First-principles data

gas-phase reaction Li(triaz) → Li + triaz, triaz: 1,3-diisopropyltriazenido | PBE0-D3(BJ) (remark: not checked against measurements) | reaction enthalpy for bond cleavage at 298 K 342.0 kJ mol⁻¹ | reaction entropy at 298 K and 1 bar 132 J/(mol K)
gas-phase reaction La(SiMe3)Cl2 → LaCl2 + SiMe3 | r2SCAN-D4//PBE0-D3(BJ) (remark: not checked against measurements) | reaction enthalpy for bond cleavage at 298 K 210.6 kJ mol⁻¹
gas-phase reaction GeHBr3 → GeBr3 + H | r2SCAN-D4//PBE0-D3(BJ) | reaction enthalpy for bond cleavage at 298 K 296.2 kJ mol⁻¹
gas-phase reaction SeH(nPr) → SeH + nPr | r2SCAN-D4//PBE0-D3(BJ) | reaction enthalpy for bond cleavage at 298 K 243.9 kJ mol⁻¹
the gas-phase reaction TaF4(NEtMe) → TaF3(NEtMe) + F | PBE0-D3(BJ) | reaction enthalpy for bond cleavage at 298 K 569.3 kJ mol⁻¹ | reaction entropy at 298 K and 1 bar 135 J/(mol K)
gas-phase reaction Mo(CO)5(thf) → Mo(CO)5 + THF, thf: tetrahydrofuran | PBE0-D3(BJ) (remark: this method missed its lab check) | reaction enthalpy for bond cleavage at 298 K 102.4 kJ mol⁻¹ | reaction entropy at 298 K and 1 bar 161 J/(mol K)
gas-phase reaction Cr(CO)5(PF3) → Cr(CO)4(PF3) + CO | ωB97M-V//PBE0-D3(BJ) (remark: this method missed its lab check) | reaction enthalpy for bond cleavage at 298 K 167.4 kJ mol⁻¹ | ΔG_rxn at 298 K and 1 bar 122 kJ mol⁻¹ | ΔG_rxn at 500 K and 1 bar 90 kJ mol⁻¹ | ΔG_rxn at 700 K and 1 bar 58 kJ mol⁻¹
gas-phase reaction ZnBr → Zn + Br | ωB97M-V//PBE0-D3(BJ) | reaction enthalpy for bond cleavage at 298 K 152.1 kJ mol⁻¹ | ΔG_rxn at 298 K and 1 bar 128 kJ mol⁻¹ | ΔG_rxn at 500 K and 1 bar 112 kJ mol⁻¹ | ΔG_rxn at 700 K and 1 bar 95 kJ mol⁻¹
the gas-phase reaction Sb(OEt)3 → Sb(OEt)2 + OEt | r2SCAN-D4//PBE0-D3(BJ) (remark: not checked against measurements) | reaction enthalpy for bond cleavage at 298 K 299.4 kJ mol⁻¹
gas-phase reaction InMe2(acac) → InMe2 + acac, acac: acetylacetonato | ωB97M(2)//PBE0-D3(BJ) (remark: not checked against measurements) | reaction enthalpy for bond cleavage at 298 K 405.8 kJ mol⁻¹
the gas-phase reaction MoO2(acac)2 → MoO2(acac) + acac, acac: acetylacetonato | r2SCAN-D4//PBE0-D3(BJ) (remark: not checked against measurements) | reaction enthalpy for bond cleavage at 298 K 323.2 kJ mol⁻¹
gas-phase reaction MgCl(OH) → MgCl + OH | PBE0-D3(BJ) (remark: not checked against measurements) | reaction enthalpy for bond cleavage at 298 K 426.3 kJ mol⁻¹ | reaction entropy at 298 K and 1 bar 130 J/(mol K)
gas-phase reaction Sr(EtCp)2 → Sr(EtCp) + EtCp | r2SCAN-D4//PBE0-D3(BJ) (remark: not checked against measurements) | reaction enthalpy for bond cleavage at 298 K 352.1 kJ mol⁻¹
gas-phase reaction GaH2I → GaH2 + I | ωB97M-V//PBE0-D3(BJ) (remark: not checked against measurements) | reaction enthalpy for bond cleavage at 298 K 306.4 kJ mol⁻¹ | ΔG_rxn at 298 K and 1 bar 270 kJ mol⁻¹ | ΔG_rxn at 500 K and 1 bar 245 kJ mol⁻¹ | ΔG_rxn at 700 K and 1 bar 221 kJ mol⁻¹
gas-phase reaction W(iBu)Cl5 → WCl5 + iBu | r2SCAN-D4//PBE0-D3(BJ) (remark: spin-orbit coupling is treated only roughly) | reaction enthalpy for bond cleavage at 298 K 88.7 kJ mol⁻¹
the gas-phase reaction InH3(CO) → InH3 + CO | PBE0-D3(BJ) (remark: this method missed its lab check) | reaction enthalpy for bond cleavage at 298 K 25.8 kJ mol⁻¹ | reaction entropy at 298 K and 1 bar 109 J/(mol K)
gas-phase reaction NbF5(PH3) → NbF5 + PH3 | r2SCAN-D4//PBE0-D3(BJ) (remark: not checked against measurements) | reaction enthalpy for bond cleavage at 298 K 47.0 kJ mol⁻¹
gas-phase reaction InF(OH)2 → InF(OH) + OH | CCSD(T)//PBE0-D3(BJ) (remark: not checked against measurements) | reaction enthalpy for bond cleavage at 298 K 345.0 kJ mol⁻¹
gas-phase reaction Te(tBu)2 → Te(tBu) + tBu | PBE0-D3(BJ) (remark: spin-orbit coupling is treated only roughly) | reaction enthalpy for bond cleavage at 298 K 179.8 kJ mol⁻¹ | reaction entropy at 298 K and 1 bar 201 J/(mol K)
the gas-phase reaction SOCl2 → SOCl + Cl | ωB97M(2)//PBE0-D3(BJ) (remark: not checked against measurements) | reaction enthalpy for bond cleavage at 298 K 210.0 kJ mol⁻¹
the gas-phase reaction GeMe2(NMe2)2 → GeMe(NMe2)2 + Me | r2SCAN-D4//PBE0-D3(BJ) | reaction enthalpy for bond cleavage at 298 K 287.8 kJ mol⁻¹
gas-phase reaction SnMe3(OtBu) → SnMe2(OtBu) + Me | CCSD(T)//PBE0-D3(BJ) | reaction enthalpy for bond cleavage at 298 K 289.4 kJ mol⁻¹
gas-phase reaction Al(SH)3 → Al(SH)2 + SH | r2SCAN-D4//PBE0-D3(BJ) (remark: not checked against measurements) | reaction enthalpy for bond cleavage at 298 K 373.6 kJ mol⁻¹
gas-phase reaction Al(nPr)Cl2 → AlCl2 + nPr | r2SCAN-D4//PBE0-D3(BJ) (remark: not checked against measurements) | reaction enthalpy for bond cleavage at 298 K 301.6 kJ mol⁻¹
gas-phase reaction ZrCl3(NEtMe) → ZrCl3 + NEtMe | CCSD(T)//PBE0-D3(BJ) (remark: not checked against measurements) | reaction enthalpy for bond cleavage at 298 K 385.5 kJ mol⁻¹
gas-phase reaction Hf(SiH3)Cl3 → HfCl3 + SiH3 | PBE0-D3(BJ) (remark: not checked against measurements) | reaction enthalpy for bond cleavage at 298 K 251.3 kJ mol⁻¹ | reaction entropy at 298 K and 1 bar 154 J/(mol K)
the gas-phase reaction SiCl4(NCMe) → SiCl4 + MeCN, NCMe: acetonitrile | r2SCAN-D4//PBE0-D3(BJ) (remark: not checked against measurements; a ligand is only loosely held) | reaction enthalpy for bond cleavage at 298 K 6.3 kJ mol⁻¹
the gas-phase reaction Ga(acnac)3 → Ga(acnac)2 + acnac, acnac: 4-methylamino-3-penten-2-onato | PBE0-D3(BJ) (remark: not checked against measurements) | reaction enthalpy for bond cleavage at 298 K 339.8 kJ mol⁻¹ | reaction entropy at 298 K and 1 bar 247 J/(mol K)
the gas-phase reaction V(NHtBu)4 → V(NHtBu)3 + NHtBu | r2SCAN-D4//PBE0-D3(BJ) (remark: not checked against measurements) | reaction enthalpy for bond cleavage at 298 K 310.2 kJ mol⁻¹
gas-phase reaction Ga(iPr-amd) → Ga + iPr-amd, iPr-amd: N,N'-diisopropylacetamidinato | ωB97M(2)//PBE0-D3(BJ) (remark: not checked against measurements) | reaction enthalpy for bond cleavage at 298 K 363.3 kJ mol⁻¹
gas-phase reaction Mg(OAc)2 → Mg(OAc) + OAc | ωB97M-V//PBE0-D3(BJ) (remark: not checked against measurements) | reaction enthalpy for bond cleavage at 298 K 551.7 kJ mol⁻¹ | ΔG_rxn at 298 K and 1 bar 491 kJ mol⁻¹ | ΔG_rxn at 500 K and 1 bar 448 kJ mol⁻¹ | ΔG_rxn at 700 K and 1 bar 405 kJ mol⁻¹
gas-phase reaction LaCp2I → LaCp2 + I | r2SCAN-D4//PBE0-D3(BJ) (remark: not checked against measurements) | reaction enthalpy for bond cleavage at 298 K 383.6 kJ mol⁻¹